Calculated properties

Compound, System, Theory, Remark, ⟨d(O–Mo)⟩ for bonds to the surface [Å], ⟨d(C–Mo)⟩ for bonds to the surface [Å], Mean net Bader charge of the largest adsorbed fragment per molecule [e], Dipole moment change per cell with respect to the uninhibited surface (positive end outward = positive) [e Å]
Mo(110) (clean surface), "inhibitor layer of CF3COOH (bound by CF3COOH → C2OF3* + O* + ½ H2), in-plane cell area 1.54 nm², areal density of 0.7 molecules/nm²", r2SCAN+rVV10, the first product reacted further, 2.11, 2.28, -1.42, -0.19